{"formula": "HfPtZn", "sg": "Cmcm", "case": "(010) surface", "xc": "r2SCAN meta-GGA", "work function [eV]": 4.38}
{"formula": "Hf₄C₃As", "sg": "P6₃/mmc, No. 194", "case": "(0001) surface", "xc": "r2SCAN meta-GGA", "work function [eV]": 5.61}
{"formula": "IrNb₂", "sg": "P4₂/mnm, No. 136", "case": "(201) surface", "xc": "r²SCAN+rVV10", "work function [eV]": 4.04}
{"formula": "GaRhTa", "sg": "P6₃/mmc, No. 194", "case": "(112̄4) surface", "xc": "r2SCAN meta-GGA", "work function [eV]": 4.42}